| formula | system | method | remark | result |
|---|---|---|---|---|
| amorphous In-Ga-Zn oxide (In:Ga:Zn = 2:1:3) | O atom (bonded to 1 In, 1 Ga and 2 Zn; 3.15 Å from the defect) at an O vacancy holding one H (charge -1; as H on metal; the missing O was bonded to 3 In and 1 Zn; nearest metals In at 2.0 Å, Zn at 2.4 Å, In at 2.4 Å, In at 2.5 Å and Zn at 2.9 Å) | HSE06 on r2SCAN geometries | such values missed their lab check; a learned potential made the glass; metals trap two of the electrons, and in HSE06 such forms are almost never as stable as charge +1; includes a lasting rearrangement of the glass | ¹⁷O C_Q 2.76 MHz |
| amorphous In-Ga-O with In:Ga = 2:1 | O atom (bonded to 2 In and 1 Ga at 1.90 to 2.18 Å), quenched structure 3, no defects | HSE06 on r2SCAN geometries | such values missed their lab check; a learned potential made the glass | ¹⁷O C_Q 3.71 MHz |
| amorphous In-Zn-O with In:Zn = 2:1 | O atom (bonded to 3 In and 1 Zn at 2.02 to 2.38 Å), quenched structure 7, no defects | HSE06 on r2SCAN geometries | such values missed their lab check; a learned potential made the glass | ¹⁷O C_Q 4.34 MHz |
| amorphous In-Ga-Zn oxide (In:Ga:Zn = 3:2:1) | O atom (bonded to 2 In, 1 Ga and 1 Zn at 1.82 to 2.33 Å), defect-free, quenched sample 6 | HSE06 on r2SCAN geometries | such values missed their lab check; a learned potential made the glass; the sign means little, as η is near 1 | ¹⁷O C_Q 2.46 MHz |
| non-crystalline In–Ga–Zn oxide with [In]:[Ga]:[Zn] = 1:2:1 | O atom (bonded to 3 Ga and 1 Zn at 1.89 to 2.15 Å), quenched structure 7, no defects | HSE06 on r2SCAN geometries | such values missed their lab check; a learned potential made the glass | ¹⁷O C_Q 3.30 MHz |
| non-crystalline In–Ga–Zn oxide with [In]:[Ga]:[Zn] = 1:4:1 | O atom (bonded to 3 Ga; 2.55 Å from the defect) at an O vacancy holding two H (charge 0; as two H on metals; the missing O was bonded to 3 Ga and 1 Zn; nearest metals Ga at 1.7 Å, Ga at 2.0 Å, Ga at 2.4 Å, Zn at 2.7 Å and Ga at 3.5 Å) | HSE06 on r2SCAN geometries | such values missed their lab check; a learned potential made the glass | ¹⁷O C_Q 5.83 MHz |
| Ga$_{2}$O$_{3}$ in the amorphous phase | O atom (bonded to 3 Ga; 3.77 Å from the defect) at an O vacancy holding one H (charge +1; as H on metal; the missing O was bonded to 3 Ga; nearest metals Ga at 1.7 Å, Ga at 1.9 Å, Ga at 2.8 Å, Ga at 2.9 Å and Ga at 3.2 Å) | LAK on r2SCAN geometries | such values missed their lab check; a learned potential made the glass | ¹⁷O C_Q 4.57 MHz |
| amorphous Ga-Zn-O with Ga:Zn = 1:2 | O atom (bonded to 4 Zn; 3.76 Å from the defect) at interstitial H (charge -1; as H on metal; nearest metals Zn at 1.7 Å, Ga at 1.7 Å, Zn at 2.7 Å, Zn at 3.0 Å and Zn at 3.1 Å) | DFT-r2SCAN | such values missed their lab check; a learned potential made the glass; usually not the lowest form at this charge; the sign means little, as η is near 1 | ¹⁷O C_Q 1.33 MHz; electric-field-gradient (EFG) asymmetry η 0.92 |